Q: What does PET-OMat-S (machine-learned potential) give for hexagonal Co₆Ge₂Si (P6̄2m)?
A: The formation enthalpy is -0.20 eV atom⁻¹.

Task: estimate the r²SCAN result for an Er atom occupying an Al lattice site (4-fold site) in θ-Al₂O₃ (1 of 24 replaced).
Answer: net μ_spin per cell 3 μ_B and largest local spin magnetic moment μ_spin 2.931 μ_B

Q: What does GGA-PBEsol give for rhombohedral V₃Mo₃Sn₂ (R32)?
A: The density of states within about 0.4 eV of the Fermi energy is 0.570 states/eV per atom.

Task: estimate the HLE17 result for a Pb atom occupying an Al lattice site in monoclinic K₃AlO₃ (C2/m) (1 of 4 replaced).
Answer: net μ_spin per cell 1 μ_B and largest local spin magnetic moment μ_spin 0.238 μ_B

Q: What does HSE12 give for monoclinic In₂Po₅ (C2/m)?
A: The theoretical band-gap energy is 0.91 eV.

Task: estimate the r2SCAN+D3(BJ)-ATM result for a neutral La-on-Ga antisite (4-fold site) in tetragonal La₂Ir₄CuGa₃ (P4̄m2) (relative to the pure elements, supercell of 30 atoms).
Answer: defect formation enthalpy ΔHf 0.65 eV

Q: What does r2SCAN+rVV10 give for the tetragonal KLiS (100) surface (P4/nmm) (17.1 Å slab) (remark: doubtful: it includes the strain energy of another functional's geometry)?
A: The specific surface energy is 0.57 J m-2.

Q: What does HSE give for a (110)-oriented slab of ordered W₀.₅Mo₀.₅Pt₂ (~8 Å thick, outermost Mo replaced by V)?
A: The work function φ is 4.97 eV.

Task: estimate the HSE06+D3(BJ) result for the neutral S vacancy (site 2 of 5) in trigonal Mo₃VS₅Se₃ (P3m1) (36 atoms per supercell).
Answer: density of states within about 0.4 eV of the Fermi energy 0.071 states/eV per atom, near-EF spin polarization 4.57 %, net μ_spin per cell 3.045 μ_B and largest local spin magnetic moment μ_spin 1.131 μ_B

Task: estimate the r2SCAN+D3(BJ) result for a S atom occupying a B lattice site in tetragonal Nb₃B₂ (P4/mbm) (1 of 12 replaced).
Answer: substitution energy E_sub -0.05 eV

Q: What does optB88-vdW give for the tetragonal Sc₃Ru₂Al (110) surface (P4/mmm) (9.1 Å slab)?
A: The work function φ is 4.25 eV.

Task: estimate the r2SCAN+D3(BJ) result for a sheet of NbO2I (Pnma) (1 layer).
Answer: formation enthalpy -2.31 eV atom⁻¹

Task: estimate the r²SCAN result for monoclinic Si₄CSnGe₂ (Cm).
Answer: density of states within about 0.4 eV of the Fermi energy 0.124 states/eV per atom, shear modulus (VRH average) 53.70 GPa, Young's modulus (Voigt–Reuss–Hill average) 133.8 GPa, maximum zone-centre vibrational frequency of the computational cell 615.7 1/cm, Poisson's ratio (Hill) 0.246 and hardness (Vickers, empirical estimate) 8.109 GPa

Q: What does r²SCAN give for the neutral Si vacancy in hexagonal Cu₅Si (P6̄2m) (Si-rich environment, 36 atoms per supercell)?
A: The defect formation enthalpy ΔHf is 1.40 eV.

Q: What does HSE give for a Pt atom occupying a Mg lattice site in spinel Mg₂SiO₄ (1 of 16 replaced)?
A: The substitution energy E_sub is 7.25 eV.

Task: estimate the HSE result for rhombohedral MgMn₂F₆ (R3̄).
Answer: theoretical band-gap energy 5.00 eV

Q: What does HSE give for a neutral K-on-Te antisite in monoclinic K₂PdTe₂ (C2/m) (35 atoms per supercell)?
A: The theoretical largest energy gap near the Fermi level is 0.565 eV and the theoretical energy separation between the highest filled and lowest empty states is 0.000 eV.

Q: What does PBEsol0 give for monoclinic BeCdSnPbAs₄ (C2)?
A: The theoretical band-gap energy is 0.80 eV.

Q: What does PET-OMAD-S (machine-learned potential) give for the neutral N vacancy (site 2 of 4) in monoclinic HfZr₆N₇ (C2/m) (relative to the pure elements, supercell of 28 atoms)?
A: The defect formation enthalpy ΔHf is 3.30 eV.

Q: What does r²SCAN give for the (100) surface of SrMnPdAs2 (I-4m2) (6.2 Å film)?
A: The density of states within about 0.2 eV of the Fermi energy is 0.384 states/eV per atom, the near-EF spin polarization is 13.53 % and the largest local spin magnetic moment μ_spin is 3.956 μ_B.

Task: estimate the mBEEF result for tetragonal Sr₂MgAg (P4/mmm).
Answer: density of states within about 0.2 eV of the Fermi energy 0.872 states/eV per atom

Q: What does r²SCAN give for the tetragonal MgAg₂Cu (100) surface (I4/mmm) (10.0 Å slab)?
A: The average nearest-neighbor distance ⟨dNN⟩ is 2.745 angstrom, the film thickness (nucleus to nucleus) is 8.278 angstrom and the smallest interatomic separation is 2.688 angstrom.

Task: estimate the rVV10 result for trigonal PtSnMoS₆ (P312).
Answer: lowest optical phonon frequency at Γ (imaginary shown as negative) -74.73 1/cm

Q: What does DFT-LDA give for a Li atom occupying a Mg lattice site in cubic Ba₃MgO (Pm3̄m) (1 of 8 replaced) (remark: doubtful: it includes the strain energy of another functional's geometry)?
A: The substitution energy E_sub is 0.29 eV.

Task: estimate the MS-PBEl result for trigonal ordered Ba₀.₅Sr₀.₅Ga₂O₄ (P3̄1m).
Answer: theoretical largest energy gap near the Fermi level 3.260 eV and theoretical energy separation between the highest filled and lowest empty states 3.260 eV

Task: estimate the r2SCAN+rVV10 result for the rhombohedral Pb₃Sn₂Se₄Te (112̄0) surface (R3m) (4.3 Å slab).
Answer: CBM depth below vacuum 3.39 eV

Q: What does r²SCAN give for the neutral Ni vacancy (7-fold site) in hexagonal SrNi₃Si₂ (P6₃/mmc) (relative to the pure elements, supercell of 36 atoms)?
A: The defect formation enthalpy ΔHf is 1.40 eV.

Q: What does r²SCAN give for monoclinic Sc₃Sb₂Te (C2/m)?
A: The smallest interatomic separation is 2.900 angstrom.

Task: estimate the rev-vdW-DF2 result for a neutral W vacancy (next to 4 S and 2 Se) in TaW3S4Se4 (Imm2) (24-atom cell, from the pure elements) (remark: doubtful: it includes the strain energy of another functional's geometry).
Answer: defect formation enthalpy ΔHf 4.12 eV

Q: What does HSE give for a Hg atom occupying an Al lattice site in tetragonal LaZn₂Al₂ (I4/mmm) (1 of 10 replaced) (remark: doubtful: it includes the strain energy of another functional's geometry)?
A: The substitution energy E_sub is 0.35 eV.

Q: What does rSCAN give for Mg2Cd2AsSe2I (P1) (remark: doubtful: it includes the strain energy of another functional's geometry)?
A: The formation enthalpy is -0.88 eV atom⁻¹.

Task: estimate the rVV10 result for a sheet of Hf2TaS4Se2 (C2/m) (3 layers).
Answer: density of states within about 0.2 eV of the Fermi energy 0.361 states/eV per atom